LAK ΔSCF on r2SCAN geometries run on amorphous Ga-Zn oxide (Ga:Zn = 1:1), O atom (neighbours Ga at 1.84 Å (which has 4 O), Ga at 1.92 Å (4 O), Zn at 1.98 Å (3 O); 2.45 Å from the defect) at an O vacancy holding one H (charge +1; as H on metal; the missing O was bonded to 1 Ga and 3 Zn; nearest metals Zn at 1.9 Å, Zn at 1.9 Å, Ga at 2.0 Å, Zn at 2.4 Å and Zn at 3.7 Å) (remark: not checked against measurements; a learned potential made the glass; without the cell's charged background, about 0.2 eV higher per unit of positive charge) finished: EB(O 1s) − ⟨EB(O 1s, defect-free film)⟩ = 0.05 eV
r2SCAN ΔSCF run on corundum (aluminium oxide), Y_Al–Si_Al center, charge -1, atom: O with 2 Al at 1.73 to 1.74 Å and 1 Y at 2.15 Å, 2.1 Å from the defect (remark: such values missed their lab check) finished: O 1s XPS chemical shift relative to the defect-free host = -2.22 eV, O 1s initial-state CLS vs. defect-free bulk = -1.99 eV, final-state term of the O 1s CLS (referenced to the defect-free bulk) = -0.23 eV
r2SCAN ΔSCF on HSE06 geometries run on bilayer of a-Al₂O₃ on top of a-InGaZn₄O₇, O atom (bonded to 1 H at 0.97 Å, 2 Al at 1.90 to 1.92 Å and 1 Zn at 2.22 Å; bonded to the added H; 0.4 Å into the amorphous Al2O3 from the interface) at N on O's site with added H (charge +5; spin moment 1 μB; 1.1 Å into the amorphous InGaZn4O7 from the interface) in a stack (remark: atoms' shifts narrowly missed their lab check; one small model of the interface; the mean of any spin-split line; includes a wider rearrangement of the stack; atoms move off their sites) finished: O 1s binding energy shift relative to the average inside the defect-free amorphous Al₂O₃ = 2.57 eV
PBEsol ΔSCF on HSE06 geometries run on bilayer of a-HfO₂ on top of a-Al₂O₃, O atom (bonded to 4 Hf at 2.02 to 2.19 Å; 1.9 Å from the defect's centre; 1.6 Å into the amorphous HfO2 from the interface) at an O vacancy (charge +2; 0.5 Å into the amorphous HfO2 from the interface) in a stack (remark: atoms' shifts narrowly missed their lab check; one small model of the interface; includes a wider rearrangement of the stack; atoms move off their sites) finished: O 1s binding energy shift relative to the average inside the defect-free amorphous HfO₂ = 1.13 eV, initial-state part of ΔEB(O 1s) w.r.t. the mean EB of interior sites in amorphous HfO₂ with the defect absent = 0.87 eV, screening contribution to the O 1s binding-energy shift with respect to the average inside the a-HfO₂ without the defect = 0.26 eV
HSE06 ΔSCF on r2SCAN geometries run on a-InZnO (In:Zn = 2:1), O atom (neighbours In at 2.11 Å (which has 5 O), In at 2.15 Å (6 O), In at 2.26 Å (6 O); 2.81 Å from the defect) at an O vacancy with one H 2.5 Å away (charge -1; as H on metal; the missing O was bonded to 4 In; the metals nearest to the vacant site are In at 1.6 Å, In at 1.9 Å, In at 2.4 Å, In at 2.6 Å and Zn at 3.6 Å) (remark: not checked against measurements; a learned potential made the glass; it may ionize in a larger cell; metals trap two of the electrons, and in HSE06 such forms are almost never as stable as charge +1; without the cell's charged background, about 0.2 eV higher per unit of positive charge) finished: EB(O 1s) − ⟨EB(O 1s, defect-free film)⟩ = -0.79 eV
HSE06 ΔSCF on r2SCAN geometries run on In-Ga-Zn oxide (amorphous, 2:1:2 metal atomic ratio), O atom (of a hydroxyl; neighbours Zn at 1.97 Å (which has 4 O), In at 2.10 Å (5 O); H at 0.974 Å; 0.97 Å from the defect) at an O vacancy holding two H (charge +2; as one H on metal and a hydroxyl; the missing O was bonded to 3 In and 1 Zn; nearest metals Zn at 1.9 Å, In at 2.1 Å, In at 2.2 Å, Ga at 3.7 Å and In at 3.8 Å) (remark: a learned potential made the glass; without the cell's charged background, about 0.2 eV higher per unit of positive charge) finished: EB(O 1s) − ⟨EB(O 1s, defect-free film)⟩ = 1.93 eV
HSE06 ΔSCF run on 4H-SiC/SiO₂ heterostructure formed on the polar faces, O atom (bonded to 2 Si at 1.61 to 1.62 Å with an angle of 156°; 3.1 Å from the defect's centre; 2.0 Å into the amorphous SiO2 from the interface at the C face (000-1) of 4H-SiC) at a C dangling bond (backed by three Si) with P in place of the C (charge 0; 0.3 Å into the 4H-SiC from the interface at the C face (000-1) of 4H-SiC) in a stack (remark: atoms' shifts narrowly missed their lab check; one small model of the interface) finished: O 1s core-level shift relative to the same atom in the defect-free structure = -0.19 eV
r2SCAN ΔSCF on r2SCAN+rVV10 geometries run on clean Pt(111) surface, O atom (bonded to H and C; donating an H bond to O) of intact adsorbed acetylacetone (enol), adsorbed at an areal density of 0.94/nm² (remark: not checked against measurements) finished: core-level O 1s binding-energy shift (relative to O bonded to H and C in gaseous Hacac, after adding the adsorbate-free surface's work function) = -0.69 eV, initial-state part of the O 1s shift (relative to O bonded to H and C in gaseous Hacac, after adding the adsorbate-free surface's work function) = 1.91 eV, final-state (screening) part of the O 1s shift (relative to O bonded to H and C in gaseous Hacac, after adding the adsorbate-free surface's work function) = -2.60 eV
r2SCAN ΔSCF on r2SCAN+rVV10 geometries run on adsorbate-free β-Ga₂O₃(010), O atom (bonded to C, and to Ga of the surface; O-C 1.17 Å, O-surface Ga 2.17 Å) of intact adsorbed Mo(CO)6, adsorbed at an areal density of 0.73/nm² (remark: not checked against measurements; the surface is metastable, as it has a lower form) finished: core-level O 1s binding-energy shift relative to O bonded to C in gaseous hexacarbonylmolybdenum = -0.19 eV, initial-state part of the O 1s shift (relative to O bonded to C in gaseous hexacarbonylmolybdenum) = 1.08 eV, final-state (screening) part of the O 1s shift (relative to O bonded to C in gaseous hexacarbonylmolybdenum) = -1.27 eV
r2SCAN ΔSCF run on In-Ga-Zn oxide (amorphous, 10:1:1 metal atomic ratio), O atom (of a hydroxyl; neighbours Zn at 2.02 Å (which has 4 O), In at 2.31 Å (6 O), In at 2.33 Å (6 O); H at 0.968 Å; 0.97 Å from the defect) at an O vacancy holding two H (charge +2; as one H on metal and a hydroxyl; the missing O was bonded to 2 Ga and 1 Zn; nearest metals Ga at 1.8 Å, Zn at 1.9 Å, Ga at 2.8 Å, Ga at 3.2 Å and In at 3.5 Å) (remark: a learned potential made the glass; without the cell's charged background, about 0.2 eV higher per unit of positive charge) finished: EB(O 1s) − ⟨EB(O 1s, defect-free film)⟩ = 1.84 eV
r2SCAN ΔSCF run on a-InGaO (In:Ga = 1:2), O atom (neighbours Ga at 1.81 Å (which has 4 O), Ga at 1.90 Å (5 O), In at 2.08 Å (5 O)), quenched structure 8, no defects (remark: not checked against measurements; a learned potential made the glass) finished: EB(O 1s) − ⟨EB(O 1s, defect-free film)⟩ = -0.19 eV
r2SCAN ΔSCF on r2SCAN+rVV10 geometries run on hydroxylated w-ZnO(0001) with a bridging OH coverage of 5.6 nm⁻², O atom (bonded to C, and to 2 Zn of the surface) of intact adsorbed hexafluoroacetylacetone (enol), adsorbed at an areal density of 0.92/nm² (remark: not checked against measurements; the slab has an unscreened polarization field; a bond of the surface opens) finished: core-level O 1s binding-energy shift relative to O bonded to C in gaseous Hhfac = -4.38 eV, initial-state part of the O 1s shift (relative to O bonded to C in gaseous Hhfac) = -2.87 eV, O 1s final-state (relaxation) shift relative to O bonded to C in gas-phase hfacH = -1.51 eV
PBEsol ΔSCF on HSE06 geometries run on bilayer of a-HfO₂ on top of a-InGaZn₄O₇, O atom (bonded to 3 Zn at 1.98 to 2.01 Å and 1 In at 2.22 Å; 3.4 Å from the defect's centre; 3.3 Å into the amorphous InGaZn4O7 from the interface) at an O vacancy with added N (charge -1; 0.9 Å into the amorphous InGaZn4O7 from the interface) in a stack (remark: atoms' shifts narrowly missed their lab check; one small model of the interface) finished: O 1s core-level shift relative to the same atom in the defect-free structure = -0.01 eV, initial-state O 1s binding energy shift relative to the same atom in the defect-free structure = -0.02 eV, O 1s ΔBE, final-state part (with defect minus without, same atom) = 0.01 eV
r2SCAN ΔSCF run on baddeleyite-type hafnium dioxide, La_Hf–F_O center, charge -2, on the O site with 3 Hf at 2.04 to 2.14 Å, atom: O with 2 Hf at 1.98 to 2.07 Å and 1 La at 2.23 Å, 2.2 Å from the defect (remark: such values missed their lab check) finished: O 1s core-level shift relative to the same site in the perfect crystal = -0.79 eV, O 1s core-level binding energy shift relative to the average over O sites in the perfect crystal = -1.04 eV, O 1s initial-state CLS vs. the equivalent site in defect-free bulk = -0.73 eV, core-hole screening component of the oxygen 1s XPS chemical shift vs. the same crystallographic site in the defect-free crystal = -0.06 eV
HSE06 ΔSCF run on bilayer of a-HfO₂ on top of a-InGa₃Zn₂O₈, O atom (bonded to 3 Hf at 2.05 to 2.30 Å; 2.6 Å from the defect's centre; 1.7 Å into the amorphous HfO2 from the interface) at an O vacancy (charge +2; 1.1 Å into the amorphous HfO2 from the interface) in a stack (remark: atoms' shifts narrowly missed their lab check; one small model of the interface; includes a wider rearrangement of the stack) finished: O 1s binding energy shift relative to the average inside the defect-free amorphous HfO₂ = 0.63 eV
CCSD(T) with a fixed core hole on r2SCAN+rVV10 geometries run on gaseous thionyl chloride (SOCl2), O atom (bonded to S), isolated molecule finished: XPS chemical shift of O 1s vs. O bonded to 2 H in H₂O(g) = -0.80 eV
r2SCAN ΔSCF on HSE06 geometries run on bilayer of a-HfO₂ on top of a-SiO₂, O atom (bonded to 3 Hf at 1.99 to 2.14 Å; 2.2 Å from the defect's centre; 5.0 Å into the amorphous HfO2 from the other interface) at interstitial H (charge -1; 5.2 Å into the amorphous HfO2 from the interface) in a stack (remark: atoms' shifts narrowly missed their lab check; one small model of the interface; includes a wider rearrangement of the stack) finished: O 1s binding energy shift relative to the average inside the defect-free amorphous HfO₂ = -0.40 eV
LAK ΔSCF on r2SCAN geometries run on a-GaZnO (Ga:Zn = 1:2), O atom (of a hydroxyl; neighbours Ga at 1.91 Å (which has 4 O), Zn at 2.02 Å (4 O); H at 0.984 Å; 0.98 Å from the defect) at interstitial H (charge +1; as a hydroxyl; nearest metals Ga at 2.5 Å, Zn at 2.5 Å, Zn at 2.8 Å, Ga at 3.0 Å and Zn at 3.3 Å) (remark: a learned potential made the glass; includes a lasting rearrangement of the glass; without the cell's charged background, about 0.2 eV higher per unit of positive charge) finished: EB(O 1s) − ⟨EB(O 1s, defect-free film)⟩ = 1.52 eV
PBEsol ΔSCF on r2SCAN geometries run on cubic yttrium(III) oxide (Ia3̄, no. 206), V_Y–Ge_Y center, charge -2, on the Y site with 6 O at 2.28 Å and the Y site with 6 O at 2.25 to 2.33 Å, atom: O with 1 Ge at 1.80 Å and 2 Y at 2.28 to 2.36 Å, 1.8 Å from the defect (remark: such values missed their lab check) finished: O 1s XPS chemical shift relative to the defect-free host = 0.18 eV
LAK ΔSCF on r2SCAN geometries run on amorphous In-Ga-Zn oxide (In:Ga:Zn = 4:1:1), O atom (neighbours Ga at 1.86 Å (which has 3 O), In at 2.01 Å (4 O), In at 2.15 Å (5 O); 2.48 Å from the defect) at an O vacancy holding one H (charge +1; as H on metal; the missing O was bonded to 2 In, 1 Ga and 1 Zn; nearest metals Ga at 1.9 Å, In at 2.3 Å, Zn at 2.5 Å, In at 2.7 Å and In at 3.9 Å) (remark: not checked against measurements; a learned potential made the glass; without the cell's charged background, about 0.2 eV higher per unit of positive charge) finished: EB(O 1s) − ⟨EB(O 1s, defect-free film)⟩ = 0.52 eV
r2SCAN ΔSCF run on a-InGaO (In:Ga = 1:5), O atom (neighbours Ga at 1.80 Å (which has 4 O), Ga at 1.93 Å (5 O), Ga at 1.93 Å (4 O); 3.21 Å from the defect) at interstitial H (charge -1; as H on metal; nearest metals Ga at 1.5 Å, Ga at 2.3 Å, Ga at 2.9 Å, Ga at 3.3 Å and In at 3.4 Å) (remark: not checked against measurements; a learned potential made the glass; usually not the lowest form at this charge; without the cell's charged background, about 0.2 eV higher per unit of positive charge) finished: EB(O 1s) − ⟨EB(O 1s, defect-free film)⟩ = 0.24 eV
HSE06 ΔSCF on r2SCAN geometries run on a-InGaO (In:Ga = 3:1), O atom (of a hydroxyl; neighbours In at 2.14 Å (which has 6 O), In at 2.24 Å (6 O); H at 0.982 Å; 0.98 Å from the defect) at interstitial H (charge -1; as a hydroxyl; nearest metals In at 2.6 Å, In at 2.6 Å, In at 2.7 Å, In at 2.7 Å and In at 3.1 Å) (remark: a learned potential made the glass; metals trap two of the electrons, and in HSE06 such forms are almost never as stable as charge +1; includes a lasting rearrangement of the glass; without the cell's charged background, about 0.2 eV higher per unit of positive charge) finished: EB(O 1s) − ⟨EB(O 1s, defect-free film)⟩ = 1.05 eV
r2SCAN ΔSCF on r2SCAN+rVV10 geometries run on adsorbate-free In₂O₃(111) in the bixbyite structure, O atom (bonded to H and C) of intact adsorbed HCOOH, adsorbed at an areal density of 0.56/nm² (remark: not checked against measurements; at best metastable, as a reacted form is lower; a bond of the surface opens) finished: O 1s core-electron binding energy shift (ΔCEBE) relative to the O with bonded neighbours H and C in HCOOH vapour = -3.57 eV, O 1s initial-state CLS relative to the O bonded to H and C in the free HCOOH molecule = -1.84 eV, final-state screening contribution to the O 1s XPS shift with respect to O bonded to H and C in gas-phase HCOOH = -1.73 eV
LAK ΔSCF on r2SCAN geometries run on a-InZnO (In:Zn = 1:2), O atom (neighbours Zn at 1.91 Å (which has 3 O), Zn at 2.00 Å (5 O), Zn at 2.04 Å (4 O), Zn at 2.20 Å (5 O); 2.49 Å from the defect) at an O vacancy holding one H (charge +1; as H on metal; the missing O was bonded to 4 Zn; nearest metals Zn at 1.8 Å, Zn at 1.8 Å, Zn at 2.0 Å, Zn at 2.4 Å and Zn at 3.1 Å) (remark: not checked against measurements; a learned potential made the glass; without the cell's charged background, about 0.2 eV higher per unit of positive charge) finished: EB(O 1s) − ⟨EB(O 1s, defect-free film)⟩ = 0.24 eV